Task: estimate the DD-RSH-CAM with spin-orbit coupling result for BaAg2S2 [R-3m, no. 166].
Answer: calculated excess of the smallest direct bandgap over the fundamental bandgap at the DD-RSH-CAM level 0.14 eV